Calculated properties

potassium cadmium antimonide KCd4Sb3 (P4/mmm) by PBEsol+D3(BJ) => average volume per atom 27.7 Å³/atom
lithium magnesium zinc nitride Li2MgZnN2 (R3m) by LMBJ => hole effective mass (harmonic mean over directions) 0.680 m_e
yttrium palladium telluride Y2PdTe (R3m) by PET-OMat-S (machine-learned potential) => average volume per atom 27.6 Å³/atom
SnThRbCsS4 (P2/m) by mBEEF => electron effective mass 0.90 m_e